Computed values

## non-crystalline Ti23.3Nb3Te6.6O67.2
r²SCAN+rVV10 results
remark: a learned potential made the glass; this method failed its lab check; its conductivities tend to be low
Allen-Feldman thermal conductivity (600 K): 1.08 W/(m K)

## non-crystalline SiC:H (22 at.% Si, 64 at.% C and 14 at.% H, density 2.324 g/cm³)
r²SCAN+rVV10 results
remark: a learned potential made the glass; this method failed its lab check; its conductivities tend to be low
Allen-Feldman thermal conductivity (600 K): 1.29 W/(m K)

## non-crystalline Al7.3Si3.5Te23.8O65.5
r²SCAN+rVV10 results
remark: a learned potential made the glass; this method failed its lab check; its conductivities tend to be low
Allen-Feldman thermal conductivity (100 K): 0.311 W/(m K)
Allen-Feldman thermal conductivity (150 K): 0.404 W/(m K)
Allen-Feldman thermal conductivity (200 K): 0.467 W/(m K)
Allen-Feldman thermal conductivity (250 K): 0.512 W/(m K)
Allen-Feldman thermal conductivity (400 K): 0.587 W/(m K)
Allen-Feldman thermal conductivity (500 K): 0.611 W/(m K)

## non-crystalline Hf28.8Al5.5O65.8
r²SCAN+rVV10 results
remark: a learned potential made the glass; this method failed its lab check; its conductivities tend to be low
Allen-Feldman thermal conductivity (100 K): 0.399 W/(m K)
Allen-Feldman thermal conductivity (150 K): 0.562 W/(m K)
Allen-Feldman thermal conductivity (200 K): 0.692 W/(m K)
Allen-Feldman thermal conductivity (250 K): 0.789 W/(m K)
Allen-Feldman thermal conductivity (400 K): 0.949 W/(m K)
Allen-Feldman thermal conductivity (500 K): 1.00 W/(m K)

## non-crystalline germanium-arsenic-tellurium-selenium (21 at.% Ge, 28 at.% As, 29 at.% Te and 22 at.% Se)
r²SCAN+rVV10 results
remark: a learned potential made the glass; this method failed its lab check; its conductivities tend to be low
Allen-Feldman thermal conductivity (600 K): 0.139 W/(m K)

## amorphous As40Te50Se10
r²SCAN+rVV10 results
remark: a learned potential made the glass; this method failed its lab check; its conductivities tend to be low
Allen-Feldman thermal conductivity (100 K): 0.126 W/(m K)
Allen-Feldman thermal conductivity (150 K): 0.130 W/(m K)
Allen-Feldman thermal conductivity (200 K): 0.132 W/(m K)
Allen-Feldman thermal conductivity (250 K): 0.133 W/(m K)
Allen-Feldman thermal conductivity (400 K): 0.134 W/(m K)
Allen-Feldman thermal conductivity (500 K): 0.134 W/(m K)

## amorphous As18Ge15Se67
r²SCAN+rVV10 results
remark: a learned potential made the glass; this method failed its lab check; its conductivities tend to be low
Allen-Feldman thermal conductivity (600 K): 0.143 W/(m K)

## amorphous Al86Ti14 oxide
r²SCAN+rVV10 results
remark: a learned potential made the glass; this method failed its lab check; its conductivities tend to be low
Allen-Feldman thermal conductivity (600 K): 1.88 W/(m K)

## non-crystalline Hf23.1Zr5.8Al3.4Si1.7O66.1
r²SCAN+rVV10 results
remark: a learned potential made the glass; this method failed its lab check; its conductivities tend to be low
Allen-Feldman thermal conductivity (600 K): 1.04 W/(m K)

## amorphous Zr60Si27Sr13 oxide
r²SCAN+rVV10 results
remark: a learned potential made the glass; this method failed its lab check; its conductivities tend to be low
Allen-Feldman thermal conductivity (600 K): 0.952 W/(m K)

## non-crystalline silicon-nitrogen-oxygen-hydrogen (30 at.% Si, 17 at.% N, 10 at.% O and 43 at.% H, density 2.040 g/cm³)
r²SCAN+rVV10 results
remark: a learned potential made the glass; this method failed its lab check; its conductivities tend to be low
Allen-Feldman thermal conductivity (600 K): 0.720 W/(m K)

## amorphous Al82Si18 oxynitride with 50% N
r²SCAN+rVV10 results
remark: a learned potential made the glass; this method failed its lab check; its conductivities tend to be low
Allen-Feldman thermal conductivity (600 K): 1.86 W/(m K)

## non-crystalline germanium-arsenic-tellurium (24 at.% Ge, 32 at.% As and 44 at.% Te)
r²SCAN+rVV10 results
remark: a learned potential made the glass; this method failed its lab check; its conductivities tend to be low
Allen-Feldman thermal conductivity (100 K): 0.130 W/(m K)
Allen-Feldman thermal conductivity (150 K): 0.136 W/(m K)
Allen-Feldman thermal conductivity (200 K): 0.138 W/(m K)
Allen-Feldman thermal conductivity (250 K): 0.139 W/(m K)
Allen-Feldman thermal conductivity (400 K): 0.141 W/(m K)
Allen-Feldman thermal conductivity (500 K): 0.141 W/(m K)

## non-crystalline La22.6Zr15O59.3N3.1
r²SCAN+rVV10 results
remark: a learned potential made the glass; this method failed its lab check; its conductivities tend to be low
Allen-Feldman thermal conductivity (600 K): 0.856 W/(m K)

## amorphous Al–Hf–La–O (14.9 at.% Al, 14.1 at.% Hf, 8.2 at.% La and 62.8 at.% O)
r²SCAN+rVV10 results
remark: a learned potential made the glass; this method failed its lab check; its conductivities tend to be low
Allen-Feldman thermal conductivity (600 K): 0.958 W/(m K)

## non-crystalline silicon-arsenic-tellurium-sulfur (6 at.% Si, 27 at.% As, 49 at.% Te and 18 at.% S)
r²SCAN+rVV10 results
remark: a learned potential made the glass; this method failed its lab check; its conductivities tend to be low
Allen-Feldman thermal conductivity (600 K): 0.135 W/(m K)